Calculated properties

atomic layer deposition (thermal) of nickel on Ni(111) from Ni(iPr-dad)2, first NH3 and then H2, doses: 10 Pa for 2 s then 100 Pa for 10 s then 100 Pa for 10 s, with 5 s purges, iPr-dad: 1,4-diisopropyl-1,4-diazabutadiene
functional: a mean-field microkinetic model on rev-vdW-DF2 (worse than guessing on published processes)
remark: this model missed its lab check; the model has no sink for the precursor's carbon, so any that stays limits growth; the precursor may go on decomposing, so the real window may end far lower; the film may be impure
lower limit of the ALD temperature window (scanned from 50 to 400 °C): 250 °C

SiH2I adsorbed on Si-terminated TaSi2(10-12) precovered with 9.2 Cl per nm², 1.53 nm² cell
functional: RPBE//rev-vdW-DF2
remark: the same calculation in rev-vdW-DF2 missed its lab check on clean surfaces; the surface itself rearranges; the layer rearranges into a higher form than its reference, and a lower one may exist; the layer has a lower arrangement that the search missed; may include a further rebuilding of the surface; the layer is metastable
formation energy E_f with respect to gaseous SiH4, HI and H2: 0.75 eV
change in adsorbate binding energy from the clean surface (positive = weakened, negative = strengthened): 1.72 eV

W atom dissolved interstitially in amorphous Al3O3N, charge +1, Fermi level at mid-gap, mean over cells' lowest sites
functional: r2SCAN
remark: not checked against measurements; a learned potential made the glass
solution energy relative to bulk W: 4.82 eV
E_sol (ref. free W atom): -3.11 eV

amorphous indium zinc oxide with an atomic In:Zn ratio of 1:5, Zn atom (bonded to 4 O; 3.31 Å from the defect) at an O vacancy holding one H (charge -1; as H on metal; the missing O was bonded to 1 In and 3 Zn; nearest metals Zn at 1.7 Å, Zn at 1.9 Å, In at 2.1 Å, Zn at 2.6 Å and Zn at 2.9 Å)
functional: r2SCAN
remark: such values missed their lab check; a learned potential made the glass; it may ionize in a larger cell; metals trap two of the electrons, and in HSE06 such forms are almost never as stable as charge +1
zinc-67 quadrupolar coupling C_Q: -13.8 MHz
η_Q: 0.13

zinc-blende SiGe (F-43m), Nb on Si's site, an ordered alloy, charge -1, spin 1, about Td symmetry, nucleus: Si with 4 Ge at 2.39 to 2.40 Å, 7.87 Å from the atom with the most spin, mean of 12 alike
functional: HSE06
spin density integrated over the atom's Voronoi cell: 0.000 electrons

interstitial H near the interface of nitrided SiO2 on Si0.75Ge0.25(110) strained to Si, 9.5 Å into the Si0.75Ge0.25 from interface 1, bonded to 2 Si at charge +1, bonded to 1 Si at charge -1
functional: TASK
remark: one site in one model; the same calculation in HSE06 missed its lab check
effective correlation energy U for defect charge q = 0: -0.29 eV

unsupported 8-cation-layer (101) slab cleaved from ferroelectric o-ZrO2 (Pca21), polar axis c, with 1 × (3 O replaced by 2 N) on each face per 37 Å² cell, faces named by its polarization as cut
functional: HSE06 on r²SCAN+rVV10 geometries
remark: not checked against measurements; the film left that phase as it relaxed, and what it became depends on the search; the bare film is only metastable
energy to replace 3 O of the bare film with 2 N, using NH3 and producing H2O (negative if favored): 3.473 eV

hafnium oxide (HfO2) (Pca2_1, orthorhombic), defect pair of carbon on the oxygen site and carbon on the oxygen site, charge -1, spin 1/2, on the O site with 4 Hf at a mean 2.18 Å and the O site with 4 Hf at a mean 2.18 Å, about C1 symmetry, nucleus: Hf with 6 O at 2.03 to 2.86 Å and 2 C at 2.16 to 2.19 Å, 2.19 Å from the atom with the most spin
functional: HSE06
remark: hardly checked against measurements for such a metal; the electron may be partly the host's own; the orbital term is left out, and may be large; the isotropic part lacks core polarization
isotropic hyperfine coupling constant of ¹⁷⁷Hf: -13.2 MHz
¹⁷⁷Hf dipolar HFC A_dip (A∥ = A_iso + 2A_dip): -0.71 MHz

single Si atom adsorbed on monolayer WSe2
functional: transition-state theory on r²SCAN+rVV10
remark: this method missed its lab check on barriers; assumes that the spin changes freely along the path
rate constant k_hop(25 °C) per path, easiest direction: 310000 s⁻¹
rate constant k_hop(100 °C) per path, easiest direction: 6.1e+06 s⁻¹
rate constant k_hop(250 °C) per path, easiest direction: 1.8e+08 s⁻¹
rate constant k_hop(400 °C) per path, easiest direction: 1.2e+09 s⁻¹

the reaction SiCl4* → SiCl3* + Cl* on Co/Si-terminated CoSi(100) precovered with 1.9 (Cp) per nm², 1.56 nm² cell
functional: r²SCAN+rVV10//rev-vdW-DF2
remark: the same calculation in rev-vdW-DF2 missed its lab check on clean surfaces' barriers; any barrier to entering the layer is left out; DFT didn't follow the whole path; the slab's lower magnetic state isn't used
transition-state energy referenced to the vapour-phase reactant: -0.35 eV

the gas-phase dissociative ionization e⁻ + ZrCl3(dmae) → ZrCl2(dmae) + Cl⁺ + 2 e⁻, dmae: 2-dimethylaminoethoxo
functional: r²SCAN-D4//ωB97X-D3(BJ)
remark: not checked against measurements
thermodynamic energy threshold E_thr at 0 K: 18.00 eV

F⁻ attack, with NH4⁺, on the Si-Si bond of Si(OH)F-Si in water, at an edge site of a ten-atom Si cluster capped with H that models a Si(100) surface, 3 further explicit waters, etchant at 1 mol/L, its parts already together, associative path
functional: ωB97M-V/C-PCM//B3LYP-D4
remark: this method missed its lab check; the change with temperature is unreliable
log10 of the Eyring rate constant per bond (s⁻¹) at 80 °C and 1 M preassociated etchant: 7.5

amorphous indium zinc oxide with an atomic In:Zn ratio of 2:1, In atom (bonded to 6 O; 2.56 Å from the defect) at interstitial H (charge -1; as a hydroxyl; nearest metals Zn at 2.5 Å, In at 2.6 Å, In at 2.6 Å, Zn at 2.7 Å and In at 2.9 Å)
functional: LAK on r²SCAN geometries
remark: such values missed their lab check, which had only other elements; a learned potential made the glass; it may ionize in a larger cell; metals trap two of the electrons, and in HSE06 such forms are almost never as stable as charge +1; includes a lasting rearrangement of the glass
indium-115 quadrupolar coupling C_Q: -124 MHz

α-alumina (R-3c, rhombohedral), defect pair of carbon on the aluminum site and an aluminum vacancy defect, charge +1, spin 3/2, about C1 symmetry, nucleus: O with 4 Al at 1.87 to 2.01 Å, 10.32 Å from the atom with the most spin
functional: HSE06
remark: a state with opposed spins is lower; the ground state is unsure
principal component of A(¹⁷O) with the smallest absolute value: -1.11 MHz
principal component of A(¹⁷O) with the second-largest magnitude: -1.15 MHz
¹⁷O HFC principal value A_ii (greatest in magnitude): -24.1 MHz
core-polarization contribution to the ¹⁷O isotropic hyperfine coupling constant: 6.25 MHz

the first transition state in the aqueous cleavage of the Si-Si bond of SiF3-Si(SiH3)2GeH3 (a cluster model of SiGe) by water, 3 further explicit waters, in pure water, associative path; at this point: Si-O forms and H transfer
functional: B3LYP-D4/C-PCM
Si–Si distance to the leaving group: 2.345 Å
magnitude of the imaginary frequency ν‡: 214 cm-1
d(Si–O) of the forming bond: 2.258 Å
∠(incoming group···central atom–leaving group): 178 degrees

amorphous oxide with a metal composition of In:Ga:Zn = 1:1:2, O atom (bonded to 1 Ga and 2 Zn; 2.95 Å from the defect) at an O vacancy with one H 3.1 Å away (charge -1; as H on metal; the missing O was bonded to 2 Ga and 1 Zn; the metals nearest to the vacant site are In at 1.8 Å, Zn at 2.1 Å, Ga at 2.7 Å, In at 3.0 Å and Ga at 3.1 Å)
functional: HSE06 on r²SCAN geometries
remark: such values missed their lab check; a learned potential made the glass; it may ionize in a larger cell; metals trap two of the electrons, and in HSE06 such forms are almost never as stable as charge +1
¹⁷O C_Q: 6.06 MHz